Simulation summary

CCSD(T) (PySCF, jul-cc-pV(D+d)Z) gives the reaction between HF and the F2Si group in an F-passivated Si2O2 ring cluster a barrier of 0.442 eV.